Computed values

According to revPBE, Co2FeSi (Fm-3m) (remark: doubtful) has a density of states within about 0.4 eV of the Fermi level of 0.783 states/eV per atom and a spin polarisation near the Fermi level of -48.71 %.
At the PBE level, YNbSi₄ (Amm2, #38) shows a density of states within about 0.4 eV of the Fermi level of 0.289 states/eV per atom.